1. Ti2NO (R-3m): r2SCAN electronic density of states near the Fermi level (within about 0.2 eV) 0.385 states/eV per atom, mean Fermi velocity ⟨vF⟩ 5.557 10⁵ m/s